| Formula | Symmetry | Theory | Volume per atom [A^3/atom] |
|---|---|---|---|
| Sm2CuIn3 | No. 25 | DFT-r2SCAN | 24.5 |
| Pb3(CO3)2F2 | No. 12 | r2SCAN+rVV10 | 13.7 |
| RbAu2Br7 | No. 5 | r2SCAN+rVV10 | 35.5 |
| NaRh2O4H | No. 164 | DFT-PBEsol | 9.9 |